* Ni4Cu4AlIn5 (space group Amm2): HSE06 computed band gap 0.00 eV
* rhombohedral KSbP2O8 (space group R-3), As at the O position (4-fold site), 1/32 substitution: DD-RSH-CAM (remark: doubtful: the run may have ended in a false, metastable or unconverged electronic or spin state) computed widest band gap in the vicinity of the Fermi level 2.231 eV, computed E_gap (HOMO-LUMO) 0.000 eV
* Sn2Ge3Si3 (space group P3m1), under -1.5% of biaxial strain in the (0001) plane (on the ordered crystal's own axes): LDA computed E_gap (HOMO-LUMO) 0.000 eV
* tetragonal ordered Hf2Sn0.5Ge0.5 (space group P4/mcc), Al at the Ge position, 12.5% Al doping: PBEsol DOS within ~0.4 eV of EF 0.530 states/eV per atom
* TaFe4Al3 (space group P4/mmm): PBEsol isotropic aggregate VS 3.797 km/s, elastic-constant Debye temperature TD 546.6 K
* tetragonal Sr3Fe2O4Cl2 (space group I4/mmm), neutral H at an interstitial site, 33-atom supercell, referenced to the pure elements: LDA (remark: doubtful: it includes the strain energy of another functional's geometry) formation enthalpy 0.95 eV
* tetragonal Mo5Ag2 (space group I4/mmm), neutral Mo-on-Ag antisite, supercell size: 35 atoms: r²SCAN+D3(BJ)+SOC DOS within ~0.4 eV of EF 0.714 states/eV per atom
* CaV2O6 (space group C2/c): LDA computed band gap 3.19 eV
* hexagonal Bi2Ge3O9 (space group P6_3/m), Zn at the Bi position, 1/4 substitution: r2SCAN (remark: doubtful: the moment doesn't fit the electron count, so bands are partly filled on this k-mesh) computed widest band gap in the vicinity of the Fermi level 3.842 eV, computed E_gap (HOMO-LUMO) 0.000 eV
* LaPd2Sn2 (space group C2/m), (010) surface, 13.6 Å film: r²SCAN+SOC (remark: doubtful: it includes the strain energy of another functional's geometry) surface energy γ 1.21 J/m²
* monoclinic Au2Ag3(0 0 1) (space group C2/m), 9.1 Å slab: MS1 (remark: doubtful: it includes the strain energy of another functional's geometry) surface energy γ 1.07 J/m²
* Zr3PtPd2Al3 (space group P-62m), (10-10) surface, 6.0 Å film: r2SCAN WF 3.48 eV
* K2TlBr3 (space group Immm), (001) surface, 7.0 Å film: LDA (remark: doubtful: it includes the strain energy of another functional's geometry) surface energy γ 0.29 J/m²
* tetragonal Co8Cu (space group I4/mmm): PBEsol formation energy 0.06 eV/atom
* hexagonal BaCu2Al3 (space group P6/mmm): r2SCAN cell parameter a 5.646 Å, cell length c 4.167 Å
* rhombohedral NaGdSe2(11-20) (space group R-3m), 6.2 Å slab: PBEsol ionization potential 4.32 eV